Cu$_2$HgGeSe$_2$Te$_2$ (Fmm2) by DFT-PBEsol → frequency of the lowest Γ-point optical mode (negative values denote imaginary frequencies) 30.75 1/cm
La3YBi4 (Cmmm), +2.25% shear strain between [100] and [001] by DFT (r2SCAN) → frequency of the lowest Γ-point optical mode (negative values denote imaginary frequencies) 47.35 1/cm
Hg4SSeTe2 (I-42m), -2.4% [110] uniaxial strain by Stillinger-Weber (force field) → frequency of the lowest Γ-point optical mode (negative values denote imaginary frequencies) 51.06 1/cm
MgZn$_3$S$_2$Te$_2$ (C2), +0.8% [100] uniaxial strain by PET-OMat-S (machine-learned potential) → frequency of the lowest Γ-point optical mode (negative values denote imaginary frequencies) 66.34 1/cm
AlGaNP (P1), +2.25% uniaxial strain along [100], other dimensions held by DFT-PBEsol → frequency of the lowest Γ-point optical mode (negative values denote imaginary frequencies) 104.9 1/cm
Fe-Ru-Cd compound Fe$_2$RuCd$_3$ (P4/mmm) by DFT (r2SCAN) → frequency of the lowest Γ-point optical mode (negative values denote imaginary frequencies) 79.54 1/cm
ScAgPdIn (I-4m2), on the lattice of ScIrPdIn by DFT (r2SCAN) → frequency of the lowest Γ-point optical mode (negative values denote imaginary frequencies) 109.4 1/cm
TiNbAu (P4/nmm), at 16 GPa by DFT-PBEsol → frequency of the lowest Γ-point optical mode (negative values denote imaginary frequencies) 88.98 1/cm
Ti4Ru3In (P4/mmm) by DFT-PBEsol → frequency of the lowest Γ-point optical mode (negative values denote imaginary frequencies) 109.6 1/cm, ρ$_{ab}$ (phonon-limited, 300 K) 32.88 micro-ohm cm, phonon resistivity ρ$_{ph}$ parallel to c at room temperature 31.86 micro-ohm cm, electron-phonon coupling strength λ 0.304, electronic mean free path at room temperature 7.190 nm
GeSi$_4$ (I$\bar{4}$m2), under 1.5 GPa pressure by DFT-PBEsol → frequency of the lowest Γ-point optical mode (negative values denote imaginary frequencies) 80.86 1/cm
sodium cobalt tin iodide (Na$_2$CoSnI$_6$) (R3) by MACE-MPA-0 (machine-learned potential) → frequency of the lowest Γ-point optical mode (negative values denote imaginary frequencies) 33.78 1/cm
CaB$_2$GeO$_6$ (R$\bar{3}$) by DFT (LDA) → frequency of the lowest Γ-point optical mode (negative values denote imaginary frequencies) 189.4 1/cm
Rh-Ga compound Rh$_7$Ga (Fm$\bar{3}$m), +2.4% uniaxial deformation along [001], cell otherwise fixed by hybrid DFT (HSE06) → frequency of the lowest Γ-point optical mode (negative values denote imaginary frequencies) 110.2 1/cm
CdSiF6 (R-3) by hybrid DFT (HSE06) → frequency of the lowest Γ-point optical mode (negative values denote imaginary frequencies) 95.63 1/cm
CdSiPBi (I2$_1$2$_1$2$_1$), -1.2% [010] uniaxial strain by DFT (r2SCAN) → frequency of the lowest Γ-point optical mode (negative values denote imaginary frequencies) 35.96 1/cm
P (P2/m), +0.5% [010] uniaxial strain by r²SCAN+D3(BJ) → frequency of the lowest Γ-point optical mode (negative values denote imaginary frequencies) 159.0 1/cm
YPd2As2 (P-3m1) by PET-OMat-S (machine-learned potential) → frequency of the lowest Γ-point optical mode (negative values denote imaginary frequencies) 68.59 1/cm
β1-Cu3Al (Fm-3m), -1% biaxial strain in the (111) plane by DFT (r2SCAN) → frequency of the lowest Γ-point optical mode (negative values denote imaginary frequencies) 163.7 1/cm
Zr$_3$S$_4$Te$_2$ (P3m1) by rVV10 → frequency of the lowest Γ-point optical mode (negative values denote imaginary frequencies) 20.25 1/cm
KMg2Cd2P3 (R-3m) by PET-OMat-S (machine-learned potential) → frequency of the lowest Γ-point optical mode (negative values denote imaginary frequencies) 49.36 1/cm
titanium aluminum silicide (Ti$_6$AlSi) (P$\bar{6}$m2) by PET-OMat-S (machine-learned potential) → frequency of the lowest Γ-point optical mode (negative values denote imaginary frequencies) 131.0 1/cm
Ba-Zn-Ga compound BaZnGa$_3$ (I4mm) by PET-OMat-S (machine-learned potential) → frequency of the lowest Γ-point optical mode (negative values denote imaginary frequencies) 59.50 1/cm
Ir-Cu compound Ir$_3$Cu (Pmmm) by DFT-PBEsol → frequency of the lowest Γ-point optical mode (negative values denote imaginary frequencies) 116.3 1/cm, electron-phonon coupling strength λ 0.345, electronic mean free path at room temperature 6.537 nm
LaThN$_2$I (P2$_1$/m) by MACE-MPA-0 (machine-learned potential) → frequency of the lowest Γ-point optical mode (negative values denote imaginary frequencies) 39.12 1/cm
orthorhombic PtSi, +1.5% (100) biaxial strain by DFT (r2SCAN) → frequency of the lowest Γ-point optical mode (negative values denote imaginary frequencies) -33.07 1/cm
InGaAl2Sb2As2 (Cm) by PET-MAD-S 1.6 (machine-learned potential) → frequency of the lowest Γ-point optical mode (negative values denote imaginary frequencies) 40.94 1/cm
MAX-phase Mo$_2$GaC by PET-OMat-S (machine-learned potential) → frequency of the lowest Γ-point optical mode (negative values denote imaginary frequencies) 74.48 1/cm
V-Ta-Sn compound V$_2$TaSn (Cmcm), -2.25% (001) biaxial strain by DFT (r2SCAN) → frequency of the lowest Γ-point optical mode (negative values denote imaginary frequencies) 87.31 1/cm
Ni-Au-In compound NiAuIn$_2$ (P4/mmm), under 10 GPa pressure by DFT-PBEsol → frequency of the lowest Γ-point optical mode (negative values denote imaginary frequencies) 67.85 1/cm
Zr$_4$Si$_2$CN (P$\bar{3}$m1), -1.5% (0001) biaxial strain by hybrid DFT (HSE06) → frequency of the lowest Γ-point optical mode (negative values denote imaginary frequencies) 88.41 1/cm
Mn-Co-Al compound Mn$_2$CoAl (F$\bar{4}$3m) by PET-OMat-S+D3(BJ) (machine-learned potential) → frequency of the lowest Γ-point optical mode (negative values denote imaginary frequencies) 244.4 1/cm
Ta$_2$Ti$_2$GeSi (P4mm) by DFT-PBEsol → frequency of the lowest Γ-point optical mode (negative values denote imaginary frequencies) 82.63 1/cm